DFT (r2SCAN) gives SnSb4O12 [I4/mmm, tetragonal] an electron density of states mass of 0.32 m_e, an effective density of conduction states at 300 K of 4.6e+18 per cm³, a distance to the next conduction band of 2.41 eV, a hole mass of 4.8 m_e, a hole density of states mass of 9.9 m_e and an effective density of valence states at 300 K of 7.9e+20 per cm³.

DFT (r2SCAN) predicts that RbK(BF4)2 [R-3m, rhombohedral] has an electron density of states mass of 0.59 m_e, an effective density of conduction states at 300 K of 1.1e+19 per cm³, a distance to the next conduction band of 2.35 eV, a hole mass of 12 m_e, a hole density of states mass of 21 m_e and an effective density of valence states at 300 K of 2.3e+21 per cm³.

DFT (r2SCAN) gives Ca2AgBiS4 [Fmm2, orthorhombic] an electron density of states mass of 0.45 m_e, an effective density of conduction states at 300 K of 7.5e+18 per cm³, a distance to the next conduction band of 0.09 eV, a hole mass of 0.66 m_e, a hole density of states mass of 1.8 m_e and an effective density of valence states at 300 K of 5.9e+19 per cm³.

DFT (r2SCAN) gives CuAuF4 [P-1, triclinic] an electron density of states mass of 6.8 m_e, an effective density of conduction states at 300 K of 4.4e+20 per cm³, a distance to the next conduction band of its spin of 0.01 eV, a hole mass of 12 m_e, a hole density of states mass of 9.8 m_e and an effective density of valence states at 300 K of 7.7e+20 per cm³.

DFT (r2SCAN) gives SrPdO3 [C2221] an electron density of states mass of 2.6 m_e, an effective density of conduction states at 300 K of 1.1e+20 per cm³, a distance to the next conduction band of 0.03 eV, a hole mass of 5.6 m_e, a hole density of states mass of 9.4 m_e and an effective density of valence states at 300 K of 7.3e+20 per cm³.

r2SCAN+rVV10 predicts that Rb4LiI5 [R-3m, rhombohedral] has an electron density of states mass of 0.33 m_e, an effective density of conduction states at 300 K of 4.8e+18 per cm³, a distance to the next conduction band of 0.46 eV, a hole mass of 9.5 m_e, a hole density of states mass of 9.3 m_e and an effective density of valence states at 300 K of 7.2e+20 per cm³.

r2SCAN+rVV10 predicts that Na2C6O6S2Cl4·2H2O [P2_1/c, monoclinic] has an electron density of states mass of 8.9 m_e, an effective density of conduction states at 300 K of 6.7e+20 per cm³, a distance to the next conduction band of 0.00 eV, a hole mass of 1.8 m_e, a hole density of states mass of 2.7 m_e and an effective density of valence states at 300 K of 1.1e+20 per cm³.

r2SCAN+rVV10 predicts that Ge2SiSe4 [P21/c] has an electron density of states mass of 1.3 m_e, an effective density of conduction states at 300 K of 3.6e+19 per cm³, a distance to the next conduction band of 0.01 eV, a hole mass of 0.76 m_e, a hole density of states mass of 0.77 m_e and an effective density of valence states at 300 K of 1.7e+19 per cm³.

r2SCAN+rVV10 predicts that Cs2AuBr5 [I4mm] has an electron density of states mass of 5.2 m_e, an effective density of conduction states at 300 K of 3e+20 per cm³, a distance to the next conduction band of 3.11 eV, a hole mass of 2.4 m_e, a hole density of states mass of 7.2 m_e and an effective density of valence states at 300 K of 4.8e+20 per cm³.

r2SCAN+rVV10 predicts that C32H32N2 [P-1, triclinic] has an electron density of states mass of 5.4 m_e, an effective density of conduction states at 300 K of 3.1e+20 per cm³, a distance to the next conduction band of 0.01 eV, a hole mass of 7.2 m_e, a hole density of states mass of 6.2 m_e and an effective density of valence states at 300 K of 3.9e+20 per cm³.

r2SCAN+rVV10 predicts that Ag2MgSnTe4 [I-42m, tetragonal] has an electron density of states mass of 0.10 m_e, an effective density of conduction states at 300 K of 8e+17 per cm³, a distance to the next conduction band of 1.47 eV, a hole mass of 0.51 m_e, a hole density of states mass of 1.1 m_e and an effective density of valence states at 300 K of 3.1e+19 per cm³.

r2SCAN+U+rVV10 predicts that CsHgVCl6 [C2] has an electron density of states mass of 9.6 m_e, an effective density of conduction states at 300 K of 7.4e+20 per cm³, a distance to the next conduction band of its spin of 1.10 eV, a hole mass of 22 m_e, a hole density of states mass of 9.9 m_e and an effective density of valence states at 300 K of 7.8e+20 per cm³.

DFT (r2SCAN) gives Rb2Tl3NpO6 [C2/m, monoclinic] an electron density of states mass of 38 m_e, an effective density of conduction states at 300 K of 5.8e+21 per cm³, a distance to the next conduction band of 0.66 eV, a hole mass of 1.2 m_e, a hole density of states mass of 1.3 m_e and an effective density of valence states at 300 K of 3.6e+19 per cm³.

r2SCAN+U gives MnIn2O4 [Fd-3m, cubic] an electron density of states mass of 0.25 m_e, an effective density of conduction states at 300 K of 3.2e+18 per cm³, a distance to the next conduction band of its spin of 3.57 eV, a hole mass of 4.7 m_e, a hole density of states mass of 23 m_e and an effective density of valence states at 300 K of 2.7e+21 per cm³.

r2SCAN+rVV10 gives CrO3 [Ama2, orthorhombic] an electron density of states mass of 13 m_e, an effective density of conduction states at 300 K of 1.2e+21 per cm³, a distance to the next conduction band of 0.42 eV, a hole mass of 2.5 m_e, a hole density of states mass of 7.8 m_e and an effective density of valence states at 300 K of 5.5e+20 per cm³.

r2SCAN+rVV10 predicts that SrEuH2I2 [P4mm, tetragonal] has an electron density of states mass of 0.27 m_e, an effective density of conduction states at 300 K of 3.5e+18 per cm³, a distance to the next conduction band of its spin of 0.41 eV, a distance to the conduction bottom of the other spin of 0.44 eV, a hole density of states mass of 44 m_e and an effective density of valence states at 300 K of 7.3e+21 per cm³.

r2SCAN+rVV10 gives Al2S2IBr [Cm] an electron density of states mass of 2.2 m_e, an effective density of conduction states at 300 K of 8e+19 per cm³, a distance to the next conduction band of 0.63 eV, a hole mass of 0.78 m_e, a hole density of states mass of 3.8 m_e and an effective density of valence states at 300 K of 1.9e+20 per cm³.

r2SCAN+rVV10 predicts that Na3ErBr6 [C2, monoclinic] has an electron density of states mass of 3.1 m_e, an effective density of conduction states at 300 K of 1.4e+20 per cm³, a distance to the next conduction band of 0.08 eV, a hole mass of 2.5 m_e, a hole density of states mass of 4.2 m_e and an effective density of valence states at 300 K of 2.2e+20 per cm³.

r2SCAN+U+rVV10 gives CuFeIBr3 [P1, triclinic] an electron density of states mass of 11 m_e, an effective density of conduction states at 300 K of 8.9e+20 per cm³, a distance to the next conduction band of its spin of 0.09 eV, a hole mass of 3.7 m_e, a hole density of states mass of 6.6 m_e and an effective density of valence states at 300 K of 4.2e+20 per cm³.

DFT (r2SCAN) gives Rb2PtH4 [P4_2/mnm, tetragonal] an electron density of states mass of 2.3 m_e, an effective density of conduction states at 300 K of 9e+19 per cm³, a distance to the next conduction band of 0.19 eV, a hole mass of 25 m_e, a hole density of states mass of 29 m_e and an effective density of valence states at 300 K of 4e+21 per cm³.

r2SCAN+rVV10 gives KTl3U2Te6 [C2/m, monoclinic] an electron density of states mass of 7.5 m_e, an effective density of conduction states at 300 K of 5.2e+20 per cm³, a distance to the next conduction band of its spin of 0.25 eV, a hole mass of 2.2 m_e, a hole density of states mass of 3.7 m_e and an effective density of valence states at 300 K of 1.8e+20 per cm³.

DFT (r2SCAN) gives RbFeH4 [C2/m, monoclinic] an electron density of states mass of 7.9 m_e, an effective density of conduction states at 300 K of 5.6e+20 per cm³, a distance to the next conduction band of its spin of 0.18 eV, a hole mass of 5.5 m_e, a hole density of states mass of 9.5 m_e and an effective density of valence states at 300 K of 7.4e+20 per cm³.

r2SCAN+rVV10 gives Rb4LaNp3S8 [R-3m, rhombohedral] an electron density of states mass of 0.58 m_e, an effective density of conduction states at 300 K of 1.1e+19 per cm³, a distance to the next conduction band of its spin of 0.00 eV, a distance to the conduction bottom of the other spin of 0.37 eV, a hole mass of 1.6 m_e and a hole density of states mass of 2.1 m_e.

DFT (r2SCAN) predicts that Cs2BaOsO6 [Fm-3m, cubic] has an electron density of states mass of 1.9 m_e, an effective density of conduction states at 300 K of 6.5e+19 per cm³, a distance to the next conduction band of 0.61 eV, a hole mass of 5.6 m_e, a hole density of states mass of 18 m_e and an effective density of valence states at 300 K of 1.9e+21 per cm³.